crystal; symmetry; system; functional; result
Sn2Si3CGe4; #160; at 4 GPa; PET-OMAD-S (machine-learned potential); volume 20.4 Å³/atom
VOCl; -; sheet, -2.4% biaxial strain in its plane; PBEsol; "density of states within about 0.2 eV of the Fermi level 0.974 states/eV per atom; spin polarisation near the Fermi level 100 %; largest spin moment on one atom 1.853 μB; energy relative to the unstrained cell 11.25 meV/atom; mean in-plane stress, positive in tension -2.496 N/m"
MgCdSSe; Pmm2; -3% biaxial strain in the (001) plane, other dimensions held; HSE06; theoretical band gap 2.87 eV
TiTaRu2; P4/mmm; -; PBEsol; elastic Debye temperature 362.4 K
YMn2Ge2C; P4/mmm; -; MACE-MPA-0 (machine-learned potential); elastic constant C44 65.01 GPa
AgIn; P-6m2; +2% biaxial strain in the (11-20) plane; LDA (VWN); "density of states within about 0.2 eV of the Fermi level 0.280 states/eV per atom; mean Fermi velocity 11.79 10⁵ m/s"
AlB2P3; #156; -; PBE; volume 14.5 Å³/atom
Ga3InAs4; #38; +3% equibiaxial strain in (001); SevenNet-0 (machine-learned potential); "energy relative to the unstrained cell 9.682 meV/atom; mean in-plane stress, positive in tension 2.021 GPa"